Q: What does r2SCAN meta-GGA give for Si-site Fe in the core of the 90° Si-core Shockley partial in SiC (silicon carbide) (space group F-43m) (Burgers vector 1/6⟨112⟩, line along ⟨110⟩, glide plane (111), core structure: glide set, with the double-period reconstruction, one defect per 12.3 Å of line) (remark: this method missed its lab check in Si)?
A: The defect–dislocation binding energy at midgap E_F, q = 0 at the core and q = -1 in the bulk, positive for attraction is 1.86 eV, the defect–dislocation interaction energy at defect charge q = +2, with attraction counted as positive is 2.23 eV, the defect–dislocation interaction energy at defect charge q = +1, with attraction counted as positive is 1.96 eV, the defect–dislocation interaction energy at defect charge q = 0, with attraction counted as positive is 1.79 eV and the defect–dislocation interaction energy at defect charge q = -1, with attraction counted as positive is 1.13 eV.

Q: What does PBEsol ΔSCF on r2SCAN+rVV10 geometries give for a surface Al atom (bonded to 3 O, and to Cl of the adsorbate; 0.3 Å above the adsorbate-free surface's top heavy atom; one of 3 alike) beside intact adsorbed InCl3 on clean α-Al2O3(0001) slab (coverage 0.73 per nm²) (remark: its lab check passed, but had no case like this; its calibration, in a metal, may not carry over)?
A: The binding energy E_b of the aluminum 2p3/2 level with respect to the vacuum level of the surface without adsorbates (calibrated to one measured line) is 78.92 eV.

Task: estimate the rev-vdW-DF2 result for the band of the Hf-N stretch of N bonded to two C and Hf (mixed with the rock of CH3 bonded to C; the higher in wavenumber of 2 such; one mode per cell) at the reacting site before the step O-H* + (O)2Hf(NEtMe)2* → (O)3Hf(NEtMe)* + HNEtMe (earlier: Hf(NEtMe)4 binds at O-H and loses NEtMe as HNEtMe, then the grafted group loses NEtMe as HNEtMe to another O-H) on OH-terminated amorphous SiO2 (4.1 OH nm⁻²) (1.5 nm² cell) (remark: one small patch, and a learned potential made the glass).
Answer: average interatomic distance in the bonds that stretch 1.995 Å

Q: What does r2SCAN meta-GGA give for Hf at the bcc Mo Σ13 (510)[001] symmetric tilt boundary (substituting for Mo 2.2 Å from the boundary plane, one solute atom per 0.76 nm²) (remark: this method missed its lab check)?
A: The segregation energy ΔE_seg from a bulk Mo substitutional site (negative if bound) is -0.12 eV.